Computed values

When B20 PtAl in P213 (+0.75% shear strain between [110] and [001]) is calculated with EAM (force field) (remark: without LO-TO splitting), the highest zone-center phonon frequency is 309 cm-1.
We ran WC on trigonal Zn2CaP2 in P-3m1, no. 164 (+1.5% biaxial strain in the (0001) plane) and found that its theoretical smallest direct gap is 0.747 eV.
We ran HSE06 hybrid DFT on tetragonal Rh2LaCa in P4/mmm, no. 123 and found that its theoretical band gap is 0.0 eV.
We ran r2SCAN meta-GGA on Ag2HgSnSTe3 in Cm and found that its shear modulus (Hill average) is 13.24 GPa, its Young's modulus (Hill average) is 35.80 GPa, its Poisson's ratio (Hill average) is 0.352, its longitudinal speed of sound in a polycrystal is 3.039 km/s, its transverse speed of sound in a polycrystal is 1.451 km/s and its elastic Debye temperature is 154.1 K.
We ran rev-vdW-DF2 on Li3Tl in Fm-3m (remark: without LO-TO splitting) and found that its highest zone-center phonon frequency is 345 cm-1.
When Ag8Al in I4/mmm (-1.5% biaxial strain in the (110) plane) is calculated with r2SCAN meta-GGA, the lowest optical phonon at the zone centre (negative if imaginary) is 82.45 cm⁻¹.
When orthorhombic germanium selenide (-1% uniaxial strain along [010]) is calculated with r²SCAN+rVV10, the longest distance from Se to its first shell of neighbours is 2.559 Å and the mean transverse strain is 0.510 %.
We ran DFT (PBEsol) on rhombohedral ScAsO3 in R3m, no. 160 (remark: without LO-TO splitting) and found that its highest zone-center phonon frequency is 728 cm-1.
We ran HSE06 hybrid DFT on rhombohedral Be3HgS2Te2 in R3m, no. 160 and found that its formation energy is -0.6 eV/atom.
When AlVPd2 in P4/mmm is calculated with HSE06 hybrid DFT, the lowest optical phonon at the zone centre (negative if imaginary) is 103.7 cm⁻¹.
We ran r2SCAN meta-GGA on orthorhombic magnesium selenate in Cmcm, no. 63 and found that its lowest optical phonon at the zone centre (negative if imaginary) is 122.1 cm⁻¹, its mean lattice thermal conductivity at 300 K is 8.749 W/(m K) and its mean lattice thermal conductivity at 300 K with a single isotope of each element is 8.878 W/(m K).
We ran r²SCAN+D3(BJ) on Sn2O3 in C2/m (-1% biaxial strain in the (001) plane) and found that its volume is 16 Å³/atom.
When tetragonal Au2RhSc in P4/mmm, no. 123 (+1.5% uniaxial strain along [110]) is calculated with r2SCAN meta-GGA, the theoretical band gap is 0.0 eV.
When monoclinic Zn2SrF6 in C2/m, no. 12 (+1.2% biaxial strain in the (001) plane) is calculated with HSE06 hybrid DFT, the theoretical band gap is 6.9 eV.
When tetragonal HgTi in P4/nmm, no. 129 is calculated with r2SCAN meta-GGA (remark: without LO-TO splitting), the highest zone-center phonon frequency is 252 cm-1.
We ran r2SCAN meta-GGA on hexagonal Al6ZrY2 in P6/mmm, no. 191 and found that its density of states within about 0.2 eV of the Fermi level is 0.303 states/eV per atom.